SrLaAg2P2 (space group P-3m1) / DFT-r2SCAN / volume 23 Å³ per atom
LaYAg2Te4 (space group P2_1) / N12 / volume 30 Å³ per atom
V5Ni (space group P-1) / DFT-r2SCAN / volume 13 Å³ per atom
Ca10CuAg (space group I4/mmm), biaxial ε∥ = +1.2%, (110) plane / PET-OMat-S (machine-learned potential) / volume 36 Å³ per atom
Zr6CN5 (space group P4/mmm) / DFT-PBEsol / volume 12 Å³ per atom
HfZr3Ir4As4 (space group P-43m) / DFT-PBEsol / volume 19 Å³ per atom
Ti4RhAu3 (space group I4/mmm) / HSE12 / volume 16 Å³ per atom
MgZn2Se3 (space group I-4m2), -1% biaxial strain in the (001) plane / DFT-PBEsol / volume 23 Å³ per atom
SnPb3S3Se (space group R3m) / MACE-MPA-0 (machine-learned potential) / volume 27 Å³ per atom
Ti3Pt4 (space group I4/mmm), +1.6% uniaxial strain along [100] / PET-MAD-S 1.6 (machine-learned potential) / volume 16 Å³ per atom
BaRaPdO3 (space group C2/c) / PET-MAD-S 1.6 (machine-learned potential) / volume 18 Å³ per atom
In4N3P (space group Pm) / PET-MAD-S 1.6+D3(BJ) (machine-learned potential) / volume 18 Å³ per atom
IrPtCu2Al4 (space group P3m1) / DFT-HSE06 / volume 15 Å³ per atom
RuAl2 (space group I4/mmm) / DFT-r2SCAN / volume 14 Å³ per atom
ScFeGa5 (space group P4/mmm) / PET-OMat-S (machine-learned potential) / volume 16 Å³ per atom
Hg2SnGeP4 (space group I-4) / DFT-r2SCAN / volume 24 Å³ per atom
Mg4ZnS5 (space group R3m) / DFT-PBEsol / volume 22 Å³ per atom
HgZn4S5 (space group I-4) / DFT-PBEsol / volume 20 Å³ per atom
ScBiS2 (space group P1) / PET-MAD-S 1.6 (machine-learned potential) (remark: doubtful) / volume 26 Å³ per atom
CdTiTeO6 (space group P312) / DFT-PBEsol / volume 12 Å³ per atom
MgCdZn3S5 (space group R3m) / r2SCAN+D4 / volume 21 Å³ per atom
MgLu3N (space group Pm-3m) / PBEsol+SOC / volume 21 Å³ per atom
Sc4In3N7 (space group R3m) / BEEF-vdW / volume 12 Å³ per atom
In2LuAlSe2S4 (space group P1) / MACE-MPA-0+D3(BJ) (machine-learned potential) / volume 22 Å³ per atom